Calculated properties

compound & symmetry & theory & lowest optical phonon at the zone centre (negative if imaginary) [cm⁻¹] \\
\hline
BeCdSe2 & Pna21 & PBEsol & 47.69 \\